Calculated properties

| Compound | Case | Theory | Remark | Net spin on the atom (in its Voronoi cell) [electrons] |
|---|---|---|---|---|
| c-Si | O_{i}–N_{i} center, charge 0, spin 1/2, about Cs symmetry, nucleus: Si with 4 Si at 2.37 to 2.43 Å, 3.3 Å from the atom with the most spin | DD-PBE0 on HSE06 geometries | this charge is never the stable one | 0.043 |